Simulation summary

amorphous SiO2 with 4.1 OH per nm², band of the O-H stretch of OH bonded to Si (one mode per cell) at the reacting site before the step O-H* + O-Hf(OH)3* → (O)2Hf(OH)2* + H2O (earlier: HfCl4 binds at O-H and loses Cl as HCl, then H2O replaces the grafted group's Cl with OH, releasing HCl (three times)), 1.5 nm² cell by DFT (PBEsol) (remark: such values missed their lab check in r2SCAN+rVV10; one small patch, and a learned potential made the glass) => harmonic wavenumber 3732 cm-1